## Cl6 Cs2 In1 Li1 in R-3m
r2SCAN+rVV10 results
density-of-states mass of conduction electrons: 1.2 m₀
effective density of states in the conduction band at 300 K: 3.2e+19 cm⁻³
ΔE to next CB: 0.34 eV
hole effective mass: 3.9 m₀
valence-band density-of-states effective mass: 3.1 m₀
N_v at 300 K: 1.4e+20 cm⁻³